Calculated properties

We ran one-shot HSE06 on r2SCAN+rVV10 orbitals and geometries on a vacuum-separated Hf0.5Zr0.5O2 (-101) slab containing 8 cation layers and constructed from the monoclinic structure (space group P21/c) (Hf and Zr in alternate planes, at +1.5% biaxial strain, bare) (remark: not checked against measurements; the k-mesh can miss a band edge) and found that its ionisation energy (mean of both faces) is 7.38 eV, its χ (mean of both faces) is 1.59 eV and its calculated energy band gap (counting any surface states) is 5.8 eV.
When a free-standing (001) film of 6 cation layers cut from tetragonal (P42/nmc) HfO2 (indexed on a 3.6 × 3.6 × 5.2 Å cell, 1×2 cell, bare) is calculated with r2SCAN+rVV10 (remark: not checked against measurements; it may have no barrier to the lower form; only metastable; the k-mesh can miss a band edge), the ionisation energy (mean of both faces) is 7.68 eV, the χ (mean of both faces) is 3.48 eV and the calculated energy band gap (counting any surface states) is 4.2 eV.
We ran r2SCAN+rVV10 on a vacuum-separated ZrO2 (100) slab containing 12 cation layers and constructed from the monoclinic structure (space group P21/c) (bare) (remark: the same calculation in HSE06 missed its lab check; the k-mesh can miss a band edge) and found that its IP (bulk VBM, average of both sides) is 7.77 eV.